Computed values

* rhombohedral Pb3Fe4O9 (3-2-12) (R-3): r2SCAN+U (remark: perhaps lowered by a distortion) surface energy σ 0.77 J/m^2
* Sb2O3 (Fd-3m), (111) surface: DFT-r2SCAN surface energy σ 0.10 J/m^2
* Fe3CrO6 (Ia-3), (100) surface: r2SCAN+U surface energy σ 1.71 J/m^2
* tetragonal MgZn3O4 (100) (I4/mmm): DFT-r2SCAN surface energy σ 0.90 J/m^2
* tetragonal Ni5SiB2 (111) (I4/mcm), no spin: DFT-r2SCAN surface energy σ 2.22 J/m^2
* orthorhombic Ti5Fe6Ga (100) (Cmmm), no spin: DFT-r2SCAN surface energy σ 2.87 J/m^2
* cubic Mn2CuAl (100) (Fm-3m): DFT-r2SCAN surface energy σ 1.84 J/m^2
* triclinic Li2Ca2NdYF12 (112) (P1): DFT-r2SCAN surface energy σ 0.75 J/m^2
* Hf3TaGaSi (C2), (13-1) surface: DFT-r2SCAN surface energy σ 2.34 J/m^2
* monoclinic V4Rh (20-1) (C2/m): DFT-r2SCAN surface energy σ 3.11 J/m^2
* hexagonal FeIn2AlO6 (11-20) (P-6m2): r2SCAN+U surface energy σ 1.39 J/m^2
* ZrNb5C5 (C2/m), (101) surface: DFT-r2SCAN surface energy σ 1.89 J/m^2
* tetragonal K2Ag4CdF16 (201) (P422): DFT-r2SCAN (remark: perhaps lowered by a distortion) surface energy σ 0.38 J/m^2
* HfTiMnNiSi2 (P21/m), (100) surface: r2SCAN+rVV10 surface energy σ 2.88 J/m^2
* orthorhombic beryllium dibromide (100) (Pbcm): r2SCAN+rVV10 surface energy σ 0.10 J/m^2
* tetragonal Mn2Co4SiAs (100) (P4/mmm): DFT-r2SCAN surface energy σ 2.01 J/m^2
* tetragonal Mn2RuO6 (210) (P4_2/mnm): DFT-r2SCAN (remark: may be polar) surface energy σ 1.34 J/m^2
* Fe5Ir7 (Cmmm), (010) surface: DFT-r2SCAN surface energy σ 2.82 J/m^2
* cubic PdGaAl (211) (F-43m): DFT-r2SCAN surface energy σ 1.10 J/m^2
* tetragonal MnFe3PtB4 (111) (P4_2mc): DFT-r2SCAN surface energy σ 1.94 J/m^2
* tetragonal RaCN2 (101) (I4/mcm): DFT-r2SCAN surface energy σ 0.60 J/m^2
* orthorhombic HfMnAs (013) (Pnma): DFT-r2SCAN surface energy σ 1.64 J/m^2
* tetragonal AgCu2SbS4 (110) (I-42m): r2SCAN+rVV10 surface energy σ 0.50 J/m^2
* cubic Ti2NbTc (210) (Fm-3m): DFT-r2SCAN surface energy σ 2.12 J/m^2
* orthorhombic AgNiO3 (130) (Cmmm): DFT-r2SCAN surface energy σ 1.40 J/m^2
* trigonal Mn3FeTe6 (10-10) (P-31c): DFT-r2SCAN (remark: perhaps lowered by a distortion) surface energy σ 0.31 J/m^2
* BaMgSe2 (Pnma), (101) surface: r2SCAN+rVV10 surface energy σ 0.62 J/m^2
* rhombohedral HfTiFe3Ga (10-17) (R3m): DFT-r2SCAN surface energy σ 2.38 J/m^2
* monoclinic Hg3Cd4Te6I2 (100) (Cm): DFT-r2SCAN surface energy σ 0.16 J/m^2
* rhombohedral Th2Mn3Al (11-26) (R-3m): DFT-r2SCAN surface energy σ 1.53 J/m^2
* orthorhombic BiGaO3 (100) (Pmc2_1): DFT-r2SCAN surface energy σ 0.84 J/m^2
* tetragonal copper(I) ferrite (100) (P4_12_12): r2SCAN+U surface energy σ 0.62 J/m^2